DFT results

Q: What does r²SCAN give for K3BP2 (P4/mbm, tetragonal)?
A: The E_f is -0.51 eV atom⁻¹.

Q: What does r²SCAN+rVV10 give for BaLuGaO2Se2 (P2_1/c, monoclinic)?
A: The E_f is -2.31 eV atom⁻¹.

Task: estimate the r²SCAN result for ZrP2 (P4/nmm, tetragonal).
Answer: E_f -1.05 eV atom⁻¹

Q: What does r²SCAN+rVV10 give for Ta10Te5Se13 (Cm, monoclinic)?
A: The E_f is -0.76 eV atom⁻¹.